formula  symmetry  case  method  remark  surface energy [J/m2]
CoNiCu  Imm2  (100) surface, 3.7 Å film  PET-OMat-S (machine-learned potential)  -  2.2
Zr$_3$Ga$_2$  P4/mbm  (100) surface, 7.3 Å film  DFT (LDA)  doubtful: it includes the strain energy of another functional's geometry  2.3
BiSb3Se2Te4  Cm  (010) surface, 8.4 Å film  DFT (LDA)  doubtful: it includes the strain energy of another functional's geometry  0.4
Si$_2$CGe  R3m  (11-20) surface, 5.1 Å film  DFT-PBEsol  -  0.9
HfTiSi$_4$  P2/c  (001) surface, 6.1 Å film  SevenNet-0 (machine-learned potential)  -  1.4
LaIr2Si2  P4/nmm  (100) surface, 4.2 Å film  PET-OMat-S (machine-learned potential)  -  1.4
Sn$_2$SSe  R-3m  (11-20) surface, 6.2 Å film  DFT-PBE  -  0.5
orthorhombic NiGe  Pnma  (010) surface, 5.1 Å film  PET-OMat-S (machine-learned potential)  -  1.3
In$_3$P$_2$Sb  P3m1  (11-20) surface, 4.3 Å film  PET-OMAD-S (machine-learned potential)  -  0.5
HfVSe$_4$  P2$_1$/c  (001) surface, 6.0 Å film  DFT-PBEsol  -  0.6
GeSi$_2$N$_4$  P2$_1$/m  (010) surface, 7.5 Å film  PET-MAD-S 1.6 (machine-learned potential)  -  2.7
WMo$_2$  C2/m  (010) surface, 6.6 Å film  SevenNet-l3i5 (machine-learned potential)  -  2.6